reaction Ti(cyclo[CCHCHCHCH])* → Ti* + cyclo[CCHCHCHCH]* on Si/Ti-terminated C54-TiSi2(131) (axes a < b < c) by harmonic transition-state theory on r2SCAN+rVV10//rev-vdW-DF2 (remark: the same calculation in rev-vdW-DF2 missed its lab check on barriers; DFT didn't follow the whole path) -> 200 °C forward rate constant, log10(k/s⁻¹) -6.0, 300 °C forward rate constant, log10(k/s⁻¹) -2.6, 400 °C forward rate constant, log10(k/s⁻¹) -0.2, base-10 logarithm of the per-site reverse rate constant in s⁻¹ at 300 °C and unit coverages 2.3
reaction Al(C2H5)* → Al* + C2H5* on Al-terminated D023-ZrAl3(110) by harmonic transition-state theory on RPBE//rev-vdW-DF2 -> 200 °C forward rate constant, log10(k/s⁻¹) 3.2, 300 °C forward rate constant, log10(k/s⁻¹) 4.8, 400 °C forward rate constant, log10(k/s⁻¹) 6.0, base-10 logarithm of the per-site reverse rate constant in s⁻¹ at 300 °C and unit coverages 6.2
the reaction AlH(CH3)2* + RuCl4* → AlH(CH3)2Cl* + RuCl3* on Al/Ru-terminated RuAl(110) by harmonic transition-state theory on rev-vdW-DF2 (remark: this method missed its lab check on barriers; close to its periodic image, so may depend on the cell's size; the barrier may be too low, as DFT didn't follow the whole path) -> log10 of the forward rate coefficient in s⁻¹ per surface site at 200 °C, for unit coverages of the reactants 3.5, log10 of the forward rate coefficient in s⁻¹ per surface site at 300 °C, for unit coverages of the reactants 5.2, log10 of the forward rate coefficient in s⁻¹ per surface site at 400 °C, for unit coverages of the reactants 6.3, base-10 logarithm of the per-site reverse rate constant in s⁻¹ at 300 °C and unit coverages 11.8
the reaction H2* + I* → HI* + H* on Si-terminated ZrSi2(021) (axes c < a < b) by harmonic transition-state theory on rev-vdW-DF2 (remark: this method missed its lab check on barriers) -> log10 of the forward rate coefficient in s⁻¹ per surface site at 200 °C, for unit coverages of the reactants -1.4, log10 of the forward rate coefficient in s⁻¹ per surface site at 300 °C, for unit coverages of the reactants 1.0, log10 of the forward rate coefficient in s⁻¹ per surface site at 400 °C, for unit coverages of the reactants 2.7, base-10 logarithm of the per-site reverse rate constant in s⁻¹ at 300 °C and unit coverages 9.0
reaction Ir(MeCp)(cod)* → Ir(cyclo[CCH2CH2CHCHCH2CH2CH])(MeCp)* + H* on Ir(211) precovered with 1.1 (MeCp) per nm², 1.82 nm² cell, cod: 1,5-cyclooctadiene by harmonic transition-state theory on rev-vdW-DF2 (remark: this method missed its lab check on clean surfaces' barriers; an adsorbate's ring lies on the surface, and has nearly left its metal; may be too fast, as any rise to the separated fragments isn't counted) -> 200 °C forward rate constant, log10(k/s⁻¹) 12.4, 300 °C forward rate constant, log10(k/s⁻¹) 12.4, 400 °C forward rate constant, log10(k/s⁻¹) 12.5
HCOOH* → HCOO* + H* on Rh(111) precovered with 1.3 hfac nm⁻², 1.57 nm² cell, hfac: hexafluoroacetylacetonate by harmonic transition-state theory on RPBE//rev-vdW-DF2 -> 200 °C forward rate constant, log10(k/s⁻¹) 8.7, 300 °C forward rate constant, log10(k/s⁻¹) 9.4, 400 °C forward rate constant, log10(k/s⁻¹) 10.0, base-10 logarithm of the per-site reverse rate constant in s⁻¹ at 300 °C and unit coverages 5.6
N2H4* → NH2NH* + H* on Ru(0001) precovered with 1.3 hfac nm⁻², 1.59 nm² cell, hfac: hexafluoroacetylacetonate by harmonic transition-state theory on rev-vdW-DF2 (remark: this method missed its lab check on clean surfaces' barriers) -> 200 °C forward rate constant, log10(k/s⁻¹) 3.1, 300 °C forward rate constant, log10(k/s⁻¹) 5.0, 400 °C forward rate constant, log10(k/s⁻¹) 6.3, base-10 logarithm of the per-site reverse rate constant in s⁻¹ at 300 °C and unit coverages 0.1
SiHCl3* → SiCl3* + H* on F-precovered, Si-terminated Mo3Si(110) (14.8 F/nm²), slab cell with a surface area of 1.35 nm² by harmonic transition-state theory on r2SCAN+rVV10//rev-vdW-DF2 (remark: the same calculation in rev-vdW-DF2 missed its lab check on clean surfaces' barriers; the surface itself rearranges; the layer rearranges into a lower form than its reference; the layer has a lower arrangement that the search missed; counts from the reactant's rearranged layer; the top may be too high, as its layer is in a higher form than the reactant's; may include a further rebuilding of the surface; the barrier may be too low, as DFT didn't follow the whole path) -> 200 °C forward rate constant, log10(k/s⁻¹) -0.6, 300 °C forward rate constant, log10(k/s⁻¹) 1.5, 400 °C forward rate constant, log10(k/s⁻¹) 3.0
Si2H6* → SiH3SiH2* + H* on Ru/Si-terminated CsCl-type RuSi(110) with 7.2 Cl/nm² preadsorbed, slab cell with a surface area of 0.97 nm² by harmonic transition-state theory on RPBE//rev-vdW-DF2 (remark: the surface itself rearranges; the layer rearranges into a higher form than its reference, and a lower one may exist) -> 200 °C forward rate constant, log10(k/s⁻¹) 1.3, 300 °C forward rate constant, log10(k/s⁻¹) 3.4, 400 °C forward rate constant, log10(k/s⁻¹) 4.8
elementary step cyclo[CH(SiI2)CHCHCHCH]* → cyclo[CH(SiI)CHCHCHCH]* + I* on Si-terminated HfSi (210), axes b < c < a by harmonic transition-state theory on rev-vdW-DF2 (remark: this method missed its lab check on barriers) -> 200 °C forward rate constant, log10(k/s⁻¹) 12.3, 300 °C forward rate constant, log10(k/s⁻¹) 12.3, 400 °C forward rate constant, log10(k/s⁻¹) 12.3, base-10 logarithm of the per-site reverse rate constant in s⁻¹ at 300 °C and unit coverages 10.9
SiCl4* → SiCl3* + Cl* on Co-precovered, Si-terminated CoSi2(111) (5.4 Co/nm²), slab cell with a surface area of 1.12 nm² by harmonic transition-state theory on RPBE//rev-vdW-DF2 (remark: the program warned about an electronic state; the saddle is mainly another motion than the bond's breaking; may be too fast, as any rise to the separated fragments isn't counted; the reactant is unbound in this method, so this means little) -> 200 °C forward rate constant, log10(k/s⁻¹) 9.7, 300 °C forward rate constant, log10(k/s⁻¹) 10.2, 400 °C forward rate constant, log10(k/s⁻¹) 10.5
the reaction SiClOCH(CH3)2* → CH3CH(CH3)O* + SiCl* on Si/Ti-terminated Ti5Si3(0001) by harmonic transition-state theory on RPBE//rev-vdW-DF2 (remark: the program warned about an electronic state; the barrier may be too low, as DFT didn't follow the whole path) -> 200 °C forward rate constant, log10(k/s⁻¹) 8.2, 300 °C forward rate constant, log10(k/s⁻¹) 9.1, 400 °C forward rate constant, log10(k/s⁻¹) 9.7, base-10 logarithm of the per-site reverse rate constant in s⁻¹ at 300 °C and unit coverages 5.5
reaction IrF* → Ir* + F* on Si-terminated IrSi(011) (axes b < a < c) precovered with 5.1 F per nm², slab cell with a surface area of 1.57 nm² by harmonic transition-state theory on optB88-vdW//rev-vdW-DF2 (remark: the same calculation in rev-vdW-DF2 missed its lab check on clean surfaces' barriers; the surface itself rearranges) -> 200 °C forward rate constant, log10(k/s⁻¹) 7.2, 300 °C forward rate constant, log10(k/s⁻¹) 8.0, 400 °C forward rate constant, log10(k/s⁻¹) 8.6
reaction of adsorbed N,N'-dimethylacetamidinate with adsorbed HCOOH to give adsorbed N,N'-dimethylacetamidine and adsorbed HCOO on Co(0001), HMe-amd: N,N'-dimethylacetamidine, Me-amd: N,N'-dimethylacetamidinate by harmonic transition-state theory on r2SCAN+rVV10//rev-vdW-DF2 (remark: the same calculation in rev-vdW-DF2 missed its lab check on barriers) -> log10 of the forward rate coefficient in s⁻¹ per surface site at 200 °C, for unit coverages of the reactants 9.1, log10 of the forward rate coefficient in s⁻¹ per surface site at 300 °C, for unit coverages of the reactants 9.7, log10 of the forward rate coefficient in s⁻¹ per surface site at 400 °C, for unit coverages of the reactants 10.1, base-10 logarithm of the per-site reverse rate constant in s⁻¹ at 300 °C and unit coverages 7.7
reaction NiCp2* → Ni(Cp)* + (Cp)* on Ni/Si-terminated NiSi(111) precovered with 1.3 (Cp) per nm², slab cell with a surface area of 1.54 nm² by harmonic transition-state theory on r2SCAN+rVV10//rev-vdW-DF2 (remark: the same calculation in rev-vdW-DF2 missed its lab check on clean surfaces' barriers; the saddle is mainly another motion than the bond's breaking; may be too fast, as any rise to the separated fragments isn't counted) -> 200 °C forward rate constant, log10(k/s⁻¹) 2.9, 300 °C forward rate constant, log10(k/s⁻¹) 4.9, 400 °C forward rate constant, log10(k/s⁻¹) 6.3
reaction Ni(CH2CHCH2)(Cp)* → Ni(CH2CHCH)(Cp)* + H* on Al/Ni-terminated NiAl(110) precovered with 5.3 CH3 per nm², slab cell with a surface area of 0.94 nm² by harmonic transition-state theory on r2SCAN+rVV10//rev-vdW-DF2 (remark: the same calculation in rev-vdW-DF2 missed its lab check on clean surfaces' barriers; may be too fast, as any rise to the separated fragments isn't counted) -> 200 °C forward rate constant, log10(k/s⁻¹) 2.1, 300 °C forward rate constant, log10(k/s⁻¹) 3.9, 400 °C forward rate constant, log10(k/s⁻¹) 5.2, log₁₀ of the reaction probability per gas-surface collision at 300 °C, without blocking by the layer -7.1
Mo(acac)3* ⟶ Mo(acac)2* + acac* over Mo(110) at a precoverage of 3.4 C2H5 nm⁻², 1.75 nm² cell, acac: acetylacetonate by harmonic transition-state theory on RPBE//rev-vdW-DF2 (remark: may be too fast, as any rise to the separated fragments isn't counted; the reactant is unbound in this method, so this means little) -> 200 °C forward rate constant, log10(k/s⁻¹) 13.0, 300 °C forward rate constant, log10(k/s⁻¹) 13.1, 400 °C forward rate constant, log10(k/s⁻¹) 13.1
CH2CN* dissociation to CHCN* + H* on the HfN(100) surface exposing both Hf and N by harmonic transition-state theory on RPBE//rev-vdW-DF2 -> 200 °C forward rate constant, log10(k/s⁻¹) -0.2, 300 °C forward rate constant, log10(k/s⁻¹) 2.1, 400 °C forward rate constant, log10(k/s⁻¹) 3.7, base-10 logarithm of the per-site reverse rate constant in s⁻¹ at 300 °C and unit coverages 1.3
dissociation of adsorbed SiH3N(CH3)2 into adsorbed N(CH3)2 and SiH3 on Si-terminated NiSi2(111) with 15.6 preadsorbed Ni atoms per nm², slab cell with a surface area of 1.15 nm² by harmonic transition-state theory on optB88-vdW//rev-vdW-DF2 (remark: the same calculation in rev-vdW-DF2 missed its lab check on clean surfaces' barriers; may be too fast, as any rise to the separated fragments isn't counted) -> 200 °C forward rate constant, log10(k/s⁻¹) 0.7, 300 °C forward rate constant, log10(k/s⁻¹) 2.9, 400 °C forward rate constant, log10(k/s⁻¹) 4.4, log₁₀ of the surface reaction probability per collision from the gas phase at 300 °C 0.0
decomposition of SiI3OH* to SiI3* + OH* on the Si-terminated (10-11) facet of hexagonal-phase MoSi2 by harmonic transition-state theory on optB88-vdW//rev-vdW-DF2 (remark: the same calculation in rev-vdW-DF2 missed its lab check on barriers; the surface itself rearranges) -> 200 °C forward rate constant, log10(k/s⁻¹) 3.7, 300 °C forward rate constant, log10(k/s⁻¹) 5.2, 400 °C forward rate constant, log10(k/s⁻¹) 6.2, log₁₀ of the surface reaction probability per collision from the gas phase at 300 °C -5.3
cleavage of CH3Cl* into CH3* and Cl* on the Al/Cu-terminated (101) surface of θ-phase CuAl2 by harmonic transition-state theory on r2SCAN+rVV10//rev-vdW-DF2 (remark: the same calculation in rev-vdW-DF2 missed its lab check on barriers) -> 200 °C forward rate constant, log10(k/s⁻¹) 6.5, 300 °C forward rate constant, log10(k/s⁻¹) 7.4, 400 °C forward rate constant, log10(k/s⁻¹) 8.1, base-10 logarithm of the per-site reverse rate constant in s⁻¹ at 300 °C and unit coverages -11.6, log₁₀ of the surface reaction probability per collision from the gas phase at 300 °C -4.7
SiH4* → SiH3* + H* on W-precovered, Si-terminated tetragonal WSi2(112) (18.5 W/nm²), slab cell with a surface area of 1.24 nm² by harmonic transition-state theory on optB88-vdW//rev-vdW-DF2 (remark: the same calculation in rev-vdW-DF2 missed its lab check on clean surfaces' barriers; an adsorbed state may be short-lived; it may split as it lands; the surface itself rearranges; the layer rearranges into a higher form than its reference, and a lower one may exist; the layer is metastable; only an estimate, as no saddle converged) -> 200 °C forward rate constant, log10(k/s⁻¹) 8.8, 300 °C forward rate constant, log10(k/s⁻¹) 9.5, 400 °C forward rate constant, log10(k/s⁻¹) 10.0
reaction CHCHCHCHCCHCH* → CHCHCHCHC* + C2H2* on Al/Cu-terminated η2-CuAl(001) (axes b < c < a) by harmonic transition-state theory on r2SCAN+rVV10//rev-vdW-DF2 (remark: the same calculation in rev-vdW-DF2 missed its lab check on barriers; the surface itself rearranges; only an estimate, as no saddle converged) -> 200 °C forward rate constant, log10(k/s⁻¹) -4.8, 300 °C forward rate constant, log10(k/s⁻¹) -1.6, 400 °C forward rate constant, log10(k/s⁻¹) 0.7, base-10 logarithm of the per-site reverse rate constant in s⁻¹ at 300 °C and unit coverages 1.4
Al(iPr-amd)Cl2* → AlCl2* + iPr-amd* on Al-terminated Ni2Al3(10-11), iPr-amd: N,N'-diisopropylacetamidinate by harmonic transition-state theory on optB88-vdW//rev-vdW-DF2 (remark: the same calculation in rev-vdW-DF2 missed its lab check on barriers) -> 200 °C forward rate constant, log10(k/s⁻¹) 5.9, 300 °C forward rate constant, log10(k/s⁻¹) 7.3, 400 °C forward rate constant, log10(k/s⁻¹) 8.3, base-10 logarithm of the per-site reverse rate constant in s⁻¹ at 300 °C and unit coverages 1.5, log₁₀ of the surface reaction probability per collision from the gas phase at 300 °C 0.0